DFT results

1. the reaction NH3* → NH2* + H* on Ir(100): RPBE//rev-vdW-DF2 E$_{a}$ from the adsorbed reactant 1.21 eV, E$_{a}$,app (from the gas-phase reactant) 0.35 eV
2. CH$_{3}$CHC(ads) → CH$_{2}$CHC(ads) + H(ads) on Al/Cu-terminated η2-CuAl(001) in the b < c < a axis setting: RPBE//rev-vdW-DF2 (remark: the barrier may be too low, as DFT didn't follow the whole path) E$_{a}$ from the adsorbed reactant 1.38 eV
3. the reaction Ni(acac)2* → Ni(CH3C(O)CHC(CH2)O)(acac)* + H* on Ni/Si-terminated NiSi(111) precovered with 3.9 I per nm², 1.54 nm² cell, acac: acetylacetonate: RPBE//rev-vdW-DF2 (remark: the reactant is unbound in this method, so this means little) E$_{a}$ from the adsorbed reactant 1.54 eV
4. OOH(ads) → O$_{2}$(ads) + H(ads) on the Pt(111) surface: optB88-vdW//rev-vdW-DF2 (remark: the same calculation in rev-vdW-DF2 missed its lab check) E$_{a}$ from the adsorbed reactant 0.56 eV
5. elementary step Hf(NH)Br$_{3}$* → HfBr$_{3}$* + NH* on HfN(100) with mixed Hf/N termination: optB88-vdW//rev-vdW-DF2 (remark: the same calculation in rev-vdW-DF2 missed its lab check; only an estimate, as no saddle converged) E$_{a}$ from the adsorbed reactant 2.38 eV
6. dissociation of adsorbed CH$_{3}$OH into adsorbed CH$_{3}$ and OH on the (101) surface of θ-CuAl$_{2}$, Al/Cu-terminated: r2SCAN+rVV10//rev-vdW-DF2 (remark: the same calculation in rev-vdW-DF2 missed its lab check) E$_{a}$ from the adsorbed reactant 1.15 eV, E$_{a}$,app (from the gas-phase reactant) 0.31 eV
7. dissociation of adsorbed SiH$_{2}$Cl$_{2}$ into SiH$_{2}$Cl* and Cl* on Si-terminated TaSi$_{2}$(10$\bar{1}$2) bearing 7.9 CH$_{3}$O per nm², in-plane cell area 1.53 nm²: optB88-vdW//rev-vdW-DF2 (remark: the same calculation in rev-vdW-DF2 missed its lab check on clean surfaces' barriers; the surface itself rearranges; the layer rearranges into a lower form than its reference; an adsorbed state may be short-lived; it may split as it lands; the layer has a lower arrangement that the search missed; the saddle has no imaginary mode on a rigid slab; counts from the reactant's rearranged layer; the top may be too high, as its layer is in a higher form than the reactant's; the search may have missed a lower arrangement of the layer; may include a further rebuilding of the surface; a lower path, on which other bonds change too, may exist; the barrier may be too low, as DFT didn't follow the whole path) E$_{a}$ from the adsorbed reactant 0.96 eV
8. reaction SiCH3* → CH3* + Si* on Si-terminated NbSi2(10-12) precovered with 9.8 C per nm², in-plane cell area 1.53 nm²: optB88-vdW//rev-vdW-DF2 (remark: the same calculation in rev-vdW-DF2 missed its lab check on clean surfaces' barriers; the surface itself rearranges; the layer rearranges into a lower form than its reference; the layer has a lower arrangement that the search missed; counts from the reactant's rearranged layer; the top may be too high, as its layer is in a higher form than the reactant's; the search may have missed a lower arrangement of the layer; may include a further rebuilding of the surface; the layer is metastable) E$_{a}$ from the adsorbed reactant 1.73 eV
9. step SiH$_{3}$N(C(CH$_{3}$)(NCH(CH$_{3}$)$_{2}$))(CH(CH$_{3}$)$_{2}$)(ad) → SiH$_{2}$N(C(CH$_{3}$)(NCH(CH$_{3}$)$_{2}$))(CH(CH$_{3}$)$_{2}$)(ad) + H(ad) at the Ni-terminated (100) face of δ-phase Ni$_{2}$Si (axis convention b < a < c): optB88-vdW//rev-vdW-DF2 (remark: the same calculation in rev-vdW-DF2 missed its lab check; a lower, chelated state may have been missed; it probably has a faster way to split; the top lies below the separated reactants or products) E$_{a}$ from the adsorbed reactant -0.03 eV
10. H loss from SiH$_{2}$Cl$_{2}$* to give SiHCl$_{2}$* and H* on the Si-terminated (111) facet of NiSi$_{2}$ already carrying 15.6 Ni adatoms per nm², in-plane cell area 1.15 nm²: optB88-vdW//rev-vdW-DF2 (remark: the same calculation in rev-vdW-DF2 missed its lab check on clean surfaces' barriers; an adsorbed state may be short-lived; it may split as it lands; the top lies below the separated reactants or products) E$_{a}$ from the adsorbed reactant 0.07 eV
11. reaction Mo((CH3)3CN)2Cl2* → Mo((CH3)3CN)2Cl* + Cl* on Mo(110) precovered with 2.3 (CH3)3CN per nm², in-plane cell area 1.75 nm²: RPBE//rev-vdW-DF2 (remark: it may split as it lands; the saddle has no imaginary mode on a rigid slab; the reactant is unbound in this method, so this means little; the top lies below the separated reactants or products) E$_{a}$ from the adsorbed reactant -0.06 eV
12. the reaction Co(iPr-amd)2* → Co(CH3CH(CH3)NC(CH3)NC(CH3)CH3)(iPr-amd)* + H* on Co/Si-terminated CoSi(100) precovered with 1.9 N(CH3)2 per nm², 1.56 nm² cell, iPr-amd: N,N'-diisopropylacetamidinate: r2SCAN+rVV10//rev-vdW-DF2 (remark: the same calculation in rev-vdW-DF2 missed its lab check on clean surfaces' barriers; the energy of spin polarization is rev-vdW-DF2's; close to its periodic image, so may depend on the cell's size; the barrier may be far too high, as the path may not begin at the reactant's lowest pose; the slab's lower magnetic state isn't used; may be off by tenths of an eV, from the treatment of spin; may be bound too weakly, as this method favours another spin) E$_{a}$ from the adsorbed reactant 1.96 eV
13. reaction AlH3(N(CH3)3)* → AlH3* + N(CH3)3* on Al-terminated γ-TiAl(110) precovered with 17.5 Al per nm², in-plane cell area 1.37 nm²: rev-vdW-DF2 (remark: this method missed its lab check on clean surfaces' barriers) E$_{a}$ from the adsorbed reactant 0.90 eV, E$_{a}$,app (from the gas-phase reactant) -0.42 eV, transition-state energy relative to that on the clean surface, both referenced to the gas phase 0.47 eV
14. surface dissociation step CH$_{3}$CH$_{2}$CH$_{2}$* + * → CH$_{3}$CHCH$_{2}$* + H* on Al/Ru-terminated RuAl(110): RPBE//rev-vdW-DF2 E$_{a}$ from the adsorbed reactant 0.11 eV
15. SiH$_{4}$* → SiH$_{3}$* + H* step on Si-terminated CoSi$_{2}$(111) at an acetylacetonate (acac) precoverage of 3.4 nm⁻², 1.49 nm² cell, acac: acetylacetonate: optB88-vdW//rev-vdW-DF2 (remark: the same calculation in rev-vdW-DF2 missed its lab check on clean surfaces' barriers; the surface itself rearranges; the layer rearranges into a lower form than its reference; the layer has a lower arrangement that the search missed; counts from the reactant's rearranged layer; the top may be too high, as its layer is in a higher form than the reactant's) E$_{a}$ from the adsorbed reactant 1.26 eV
16. HCOOH* decomposition into HCO* and OH* on the Ru(0001) surface carrying 0.6 cymene per nm², 1.59 nm² cell, cymene: p-cymene: optB88-vdW//rev-vdW-DF2 (remark: the same calculation in rev-vdW-DF2 missed its lab check on clean surfaces' barriers) E$_{a}$ from the adsorbed reactant 0.25 eV
17. the reaction AlHI* → AlH* + I* on Al-terminated D023-ZrAl3(110): optB88-vdW//rev-vdW-DF2 (remark: the same calculation in rev-vdW-DF2 missed its lab check) E$_{a}$ from the adsorbed reactant 0.06 eV
18. the reaction Ti(CH3CH(CH3)O)2* → Ti(CH3CH(CH2)O)(CH3CH(CH3)O)* + H* on Si/Ti-terminated Ti5Si3(0001): RPBE//rev-vdW-DF2 (remark: the program warned about an electronic state) E$_{a}$ from the adsorbed reactant 0.85 eV
19. elementary step HI* → H* + I* on the (110) surface of CoAl terminated by both Al and Co, pre-covered with 3.3 I per nm², in-plane cell area 0.91 nm²: r2SCAN+rVV10//rev-vdW-DF2 (remark: the same calculation in rev-vdW-DF2 missed its lab check on clean surfaces' barriers; the saddle is mainly another motion than the bond's breaking; the slab's lower magnetic state isn't used) E$_{a}$ from the adsorbed reactant 0.00 eV, reverse barrier height, E$_{b}$,rev, from products at infinite separation on the surface 2.76 eV
20. reaction Sc(MeCp)3* → Sc(cyclo[C(CH2)CHCHCHCH])(MeCp)2* + H* on Al/Sc-terminated Al3Sc(111) precovered with 3.4 C2H5 per nm², in-plane cell area 2.03 nm²: RPBE//rev-vdW-DF2 (remark: the surface itself rearranges; the layer rearranges into a higher form than its reference, and a lower one may exist; the reactant is unbound in this method, so this means little) E$_{a}$ from the adsorbed reactant 1.39 eV
21. reaction Me-amd* → CH3NC(CH3)NCH2* + H* on Al-terminated Ni2Al3(10-11), Me-amd: N,N'-dimethylacetamidinate: r2SCAN+rVV10//rev-vdW-DF2 (remark: the same calculation in rev-vdW-DF2 missed its lab check) E$_{a}$ from the adsorbed reactant 1.26 eV
22. N loss from adsorbed MoO$_{2}$NBr to give MoO$_{2}$Br* and N* on β-Mo$_{2}$N(001) with Mo/N termination: r2SCAN+rVV10//rev-vdW-DF2 (remark: the same calculation in rev-vdW-DF2 missed its lab check) E$_{a}$ from the adsorbed reactant 0.99 eV
23. cyclo[CH$_{2}$CH$_{2}$CH$_{2}$CH$_{2}$CH$_{2}$]* ⟶ cyclo[CH$_{2}$CH$_{2}$CH$_{2}$CH$_{2}$CH]* + H* on NiAl(100) with Al termination: RPBE//rev-vdW-DF2 (remark: the reactant is unbound in this method, so this means little) E$_{a}$ from the adsorbed reactant 1.03 eV
24. BCl$_{3}$(ads) → BCl$_{2}$(ads) + Cl(ads) on the Rh(100) surface: r2SCAN+rVV10//rev-vdW-DF2 (remark: the same calculation in rev-vdW-DF2 missed its lab check) E$_{a}$ from the adsorbed reactant 0.08 eV, E$_{a}$,app (from the gas-phase reactant) -1.94 eV
25. decomposition of HCN* into CH* and N* over the Mo/Si-terminated (110) facet of MoSi$_{2}$ in its tetragonal phase: r2SCAN+rVV10//rev-vdW-DF2 (remark: the same calculation in rev-vdW-DF2 missed its lab check) E$_{a}$ from the adsorbed reactant 1.44 eV, E$_{a}$,app (from the gas-phase reactant) -0.95 eV
26. reaction SiHCl3* → SiCl3* + H* on Si-terminated PtSi(011) (axes b < a < c) precovered with 3.8 PF3 per nm², in-plane cell area 1.58 nm²: optB88-vdW//rev-vdW-DF2 (remark: the same calculation in rev-vdW-DF2 missed its lab check on clean surfaces' barriers; the layer has a lower arrangement that the search missed) E$_{a}$ from the adsorbed reactant 0.51 eV, E$_{a}$,app (from the gas-phase reactant) -0.17 eV, transition-state energy relative to that on the clean surface, both referenced to the gas phase -0.06 eV
27. the reaction Al(CH3)2Cl* → Al(CH3)2* + Cl* on Al-terminated Al3Ta(110) precovered with 3.6 N(CH3)2 per nm², 1.4 nm² cell: optB88-vdW//rev-vdW-DF2 (remark: the same calculation in rev-vdW-DF2 missed its lab check on clean surfaces' barriers; the layer rearranges into a higher form than its reference, and a lower one may exist) E$_{a}$ from the adsorbed reactant 0.53 eV, E$_{a}$,app (from the gas-phase reactant) -0.19 eV